wurtzite Al₀.₇₅Sc₀.₂₅N doped with 4.17% B on the cation sites, no applied stress, one SQS realization with cell contents Al₃₄Sc₁₂B₂N₄₈, uniformly poled (one domain)
functional: r²SCAN+rVV10
remark: not checked against measurements
33 component of the piezoelectric stress tensor e: 2.22 C/m2
31 component of the piezoelectric stress tensor e: -0.66 C/m2
15 component of the piezoelectric stress tensor e: -0.20 C/m2
effective e31 of a clamped film: -1.84 C/m2

polar orthorhombic (Pca21) Hf₀.₅Zr₀.₅O₂ with Ca on 6.25% of the cation sites and compensating vacancies on 3.12% of the O sites, (111) film, +2% biaxial strain, Hf₁₅Zr₁₅Ca₂O₆₂ SQS cell, single domain, axis 1 = long axis, axis 3 ∥ P (fluorite reference)
functional: r²SCAN
remark: not checked against measurements
33 component of the piezoelectric stress tensor e: -0.85 C/m2
31 component of the piezoelectric stress tensor e: -1.80 C/m2
32 component of the piezoelectric stress tensor e: -1.77 C/m2
15 component of the piezoelectric stress tensor e: -0.23 C/m2
24 component of the piezoelectric stress tensor e: 0.72 C/m2